Simulation summary

According to DFT-PBEsol, AgBS2 (I-42d) has a θ_D^el of 299.6 K. According to Stillinger-Weber (force field), HgCd3STe3 (P3m1) has a volume of 31.4 Å3/atom. According to N12, Na2CdSiSe4 (I-42m) has a K_0 of 28 GPa. According to DFT-HSE06, Hg8S3Se5 (R3m) has a calculated E_gap of 0.00 eV.